Computed values

wurtzite gallium nitride, magnesium substituting for gallium complexed with scandium substituting for gallium, charge -1, atom: Sc with 4 N at 2.03 to 2.07 Å, part of the defect by PBEsol ΔSCF on r2SCAN geometries (remark: such values missed their lab check, which had only other elements) -> core-level Sc 2p binding-energy shift (relative to Sc on Ga's site at charge 0) -0.52 eV
monoclinic hafnium oxide (P2$_{1}$/c), carbon substituting for oxygen complexed with scandium substituting for hafnium, charge +3, on the O site with 3 Hf at 2.04 to 2.14 Å, atom: Sc with 6 O at 2.00 to 2.31 Å and 1 C at 2.39 Å, part of the defect by PBEsol ΔSCF on r2SCAN geometries (remark: such values missed their lab check, which had only other elements) -> core-level Sc 2p binding-energy shift (relative to Sc on Hf's site at charge -1) 1.10 eV